First-principles data

H-terminated Si0.5Ge0.5(100)-(2×1) (one H per dimer atom), surface Ge atom (bonded to 3 Ge, and to Ru of the adsorbate; 1.2 Å below the adsorbate-free surface's top heavy atom) beside reacted RuO4 (split into O3Ru (on Ge and Si) and O (on Si)), adsorbate coverage of 0.82 per nm² by r2SCAN+rVV10 (remark: one random arrangement of the alloy; other products may be lower) => shortest Ge–Ge bond length 2.44 angstrom, length of the longest germanium–germanium bond 2.49 angstrom, bond length between surface Ge and adsorbate Ru 2.55 angstrom
bare Ge(100) in the p(2×2) buckled-dimer reconstruction, surface Ge atom (bonded to 3 Ge, and to Mo of the adsorbate; 0.5 Å below the adsorbate-free surface's top heavy atom) beside the adsorbed product of the step MoO2Cl2 → MoO2Cl* + Cl*, adsorbate coverage of 0.78 per nm² by r2SCAN+rVV10 (remark: the product may have lower forms) => shortest Ge–Ge bond length 2.45 angstrom, length of the longest germanium–germanium bond 2.54 angstrom, bond length between surface Ge and adsorbate Mo 2.54 angstrom